We ran r2SCAN+rVV10 on CrGeV<sub>2</sub>O<sub>6</sub> (R3) and found that its E<sub>f</sub> is -2.4 eV per atom.

When Fe<sub>9</sub>Pd<sub>3</sub>N<sub>2</sub> (P-3m1) is calculated with r2SCAN, the total magnetic moment per atom is 1.9 μB/atom.

We ran r2SCAN on thulium(III) sulfide (P2/m) and found that its density is 5.09 g/cc and its E<sub>compound</sub> − E<sub>competing</sub> phases is 82 meV/atom. In the lab, Tm2S3 (phase not stated) shows a density of 6.27 g/cm³ (pycnometry).

When a (10-10) slab of zirconium dioxide (P-62m) is calculated with r2SCAN, the E<sub>vac</sub> − E<sub>VBM</sub> is 7.7 eV.

We ran r2SCAN on RuGe<sub>2</sub> (C2/m) and found that its shear modulus is 103 GPa and its elastic modulus (E) is 253 GPa.

We ran r2SCAN on MnAl3Ge (Imm2) and found that its density is 4.21 g/cc, its E<sub>compound</sub> − E<sub>competing</sub> phases is 87 meV/atom, its energy of cohesion is 3.67 eV per atom and its total density of states (TDOS) at E<sub>F</sub> is 0.34 per eV per atom.

We ran r2SCAN+rVV10 on Sc<sub>2</sub>S<sub>5</sub> (Imm2) and found that its E<sub>f</sub> is -1.4 eV per atom.

When K<sub>6</sub>PbMgSc<sub>4</sub>S<sub>12</sub> (P2/m) is calculated with HSE06, the volume is 23 Å³/atom.

We ran r2SCAN on BaPd<sub>6</sub>TiSe<sub>2</sub>S<sub>6</sub> (R-3) and found that its E<sub>f</sub> is -0.8 eV per atom.

When HfMoCo4Al2 (P4/mmm) (double counting: fixed, bands: pbesol, kelvin: 600) is calculated with PBEsol+DMFT at 600 K with a fixed double counting, paramagnetic, the energy gap from paramagnetic DMFT is 0.0 eV, the m*/m<sub>band</sub> (DMFT) is 2.02, the DMFT-calculated electronic heat capacity coefficient per f.u. is 60.0 mJ/(mol K²), the maximum single-axis long-lived local moment of the paramagnetic phase from DMFT is 0.55 μ_B and the largest equal-time local moment along one axis in DMFT is 1.74 μ_B.

We ran a fit to the RPA's screening (on r2SCAN's bands) on sodium antimonate (I4<sub>1</sub>) and found that its inverse screening length μ is 1.27 Å⁻¹.

When CeMnO<sub>3</sub> perovskite (Pnma) is calculated with r2SCAN+U, the energy by which the lowest altermagnetic ordering is favored over its best non-AM competitor is -34.6 meV per magnetic atom.

When CoZn (C222<sub>1</sub>) is calculated with r2SCAN, the volume is 12 Å³/atom.

When Ba<sub>3</sub>In<sub>2</sub>Sb<sub>4</sub> (Pnma) (NSP calculation) is calculated with r2SCAN, the E<sub>f</sub> is -0.9 eV per atom.

We ran r2SCAN+rVV10 on B<sub>13</sub>O<sub>6</sub>S<sub>9</sub> (P321) and found that its volume is 13 Å³/atom.

When CuAu<sub>2</sub>O<sub>4</sub> (Fddd) is calculated with r2SCAN, the compression modulus is 103 GPa.

We ran evGW0 from r2SCAN on zinc silicate (I-42d) and found that its minimum direct band gap (evGW0) is 6.18 eV. Experimentally, Zn2SiO4 (willemite, R-3) has a band gap of 5.4 eV.

When Dy<sub>2</sub>MgS<sub>4</sub> (Pbam) is calculated with HSE06 (remark: 4f levels left out), the calculated E<sub>g</sub> (direct) is 1.95 eV.

When TlOsO<sub>3</sub> (R-3) is calculated with r2SCAN, the density is 8.30 g/cc and the energy of cohesion is 4.73 eV per atom.

When BaSrY<sub>2</sub>S<sub>5</sub> (C2/m) is calculated with r2SCAN, the total magnetic moment per atom is 0.0 μB/atom.

We ran r2SCAN+U on SrNiHf2O6 (P2_1/m, no. 11) and found that its maximum local moment m<sub>max</sub> is 1.65 μ_B, its saturation magnetic polarisation J<sub>s</sub> is 0.00 T and its min(E<sub>non</sub>-FM) − E<sub>FM</sub> is -99 meV per magnetic atom.

When Y2O3 (P63cm) is calculated with r2SCAN, the density is 5.01 g/cc and the energy of cohesion is 7.12 eV per atom. When Y2O3 (cubic, Ia-3) is measured, the density is 5.03 g/cm³ (theoretical density) and the cohesive energy is 7.2726 eV per atom (0 K).

When ZnGa<sub>2</sub>O<sub>2</sub> (Pbca) is calculated with r2SCAN, the volume is 16 Å³/atom.

We ran r2SCAN on a (21-30) slab of MnFe<sub>5</sub> (P6<sub>3</sub>mc) and found that its γ<sub>surf</sub> is 1.9 J/m^2.

We ran r2SCAN on V2Al5C5 (P63/mmc) and found that its E<sub>f</sub> is -0.2 eV per atom.

We ran HSE06 on Mg4(BN2)(CN2)2F (P21/m) and found that its calculated electronic band gap is 3.9 eV.

When Bi<sub>2</sub>ZnFeTe<sub>5</sub> (P-1) is calculated with r2SCAN+rVV10, the E<sub>f</sub> is -0.3 eV per atom.

We ran r2SCAN on MnRu<sub>2</sub>Se<sub>5</sub> (Cmc2<sub>1</sub>) and found that its maximum local moment m<sub>max</sub> is 4.18 μ_B, its saturation magnetic polarisation J<sub>s</sub> is 0.00 T and its min(E<sub>non</sub>-FM) − E<sub>FM</sub> is -206 meV per magnetic atom.

When Rb3S2F (P63/m) is calculated with derived from G₀W₀@HSE06, the E<sub>g</sub>(G0W0) − E<sub>g</sub>(HSE06) is 1.73 eV.

When GdRuO3 (Pnma) is calculated with r2SCAN, the density is 8.69 g/cc, the E<sub>compound</sub> − E<sub>competing</sub> phases is 65 meV/atom and the energy of cohesion is 6.15 eV per atom.

We ran PBEsol on the (130) surface of LiZr10CoPd10Pb10 (C222) and found that its γ<sub>surf</sub> is 1.6 J/m^2.

We ran r2SCAN+rVV10 on RuIr<sub>2</sub>O<sub>7</sub> (P4<sub>2</sub>/mmc) and found that its density is 8.19 g/cc, its E<sub>compound</sub> − E<sub>competing</sub> phases is 172 meV/atom, its energy of cohesion is 4.99 eV per atom and its total density of states (TDOS) at E<sub>F</sub> is 0.42 per eV per atom.